Computed values

* Ca2Pd2H5 [P4/mmm]: r2SCAN+rVV10 spin polarisation of the current, negative for the minority spin 0.0 %, root-mean-square Fermi velocity 8.12 10⁵ m/s, lowest plasma frequency of any direction 2.84 eV, resistivity times mean free path 17.8 10⁻¹⁶ Ω m², resistivity times mean free path, along the best axis 14.6 10⁻¹⁶ Ω m², resistivity times mean free path, along the worst axis 31.4 10⁻¹⁶ Ω m²
* parkerite-type Ni₃Bi₂Se₂: r²SCAN spin polarisation of the current, negative for the minority spin 0.0 %, lowest plasma frequency of any direction 3.06 eV, highest plasma frequency of any direction 3.95 eV, resistivity times mean free path 22.9 10⁻¹⁶ Ω m², resistivity times mean free path, along the best axis 18.2 10⁻¹⁶ Ω m², resistivity times mean free path, along the worst axis 32.1 10⁻¹⁶ Ω m²
* Rh4ZnB3 [Pmmm]: r²SCAN spin polarisation of the current, negative for the minority spin 0.0 %, lowest plasma frequency of any direction 3.56 eV, highest plasma frequency of any direction 5.65 eV, resistivity times mean free path 13.5 10⁻¹⁶ Ω m², resistivity times mean free path, along the best axis 9.6 10⁻¹⁶ Ω m², resistivity times mean free path, along the worst axis 28.5 10⁻¹⁶ Ω m²
* W₃NiB₃ [Cmcm]: r2SCAN+rVV10 spin polarisation of the current, negative for the minority spin 0.0 %, root-mean-square Fermi velocity 5.00 10⁵ m/s, lowest plasma frequency of any direction 3.88 eV, resistivity times mean free path 14.8 10⁻¹⁶ Ω m², resistivity times mean free path, along the best axis 13.3 10⁻¹⁶ Ω m², resistivity times mean free path, along the worst axis 16.1 10⁻¹⁶ Ω m²
* Zr₅NiSb₉ [P4/n]: r²SCAN spin polarisation of the current, negative for the minority spin 0.0 %, lowest plasma frequency of any direction 1.24 eV, highest plasma frequency of any direction 3.31 eV, resistivity times mean free path 30.5 10⁻¹⁶ Ω m², resistivity times mean free path, along the best axis 22.4 10⁻¹⁶ Ω m², resistivity times mean free path, along the worst axis 107.8 10⁻¹⁶ Ω m²
* Ti₅SiSb₂ [I4/mcm]: r2SCAN+rVV10 spin polarisation of the current, negative for the minority spin 0.0 %, root-mean-square Fermi velocity 2.20 10⁵ m/s, lowest plasma frequency of any direction 1.90 eV, resistivity times mean free path 20.1 10⁻¹⁶ Ω m², resistivity times mean free path, along the best axis 12.7 10⁻¹⁶ Ω m², resistivity times mean free path, along the worst axis 28.4 10⁻¹⁶ Ω m²
* LiCaSi₂ [Pnma]: r2SCAN+rVV10 spin polarisation of the current, negative for the minority spin 0.0 %, root-mean-square Fermi velocity 4.33 10⁵ m/s, lowest plasma frequency of any direction 2.12 eV, resistivity times mean free path 27.0 10⁻¹⁶ Ω m², resistivity times mean free path, along the best axis 15.9 10⁻¹⁶ Ω m², resistivity times mean free path, along the worst axis 46.7 10⁻¹⁶ Ω m²
* RbZrS₂ [P6₃/mmc]: r²SCAN spin polarisation of the current, negative for the minority spin 0.0 %, lowest plasma frequency of any direction 1.09 eV, highest plasma frequency of any direction 4.26 eV, resistivity times mean free path 20.9 10⁻¹⁶ Ω m², resistivity times mean free path, along the best axis 14.4 10⁻¹⁶ Ω m², resistivity times mean free path, along the worst axis 209.1 10⁻¹⁶ Ω m²